Computed values

We ran HISS on interstitial O near the interface of SiO2 on Si(001) under 1.5% biaxial compression (8.1 Å into the Si from interface 1, bonded to 2 Si at charge 0) (remark: one site in one model; shallow levels aren't counted) and found that its stable charge across the gap of Si is 0.00 e.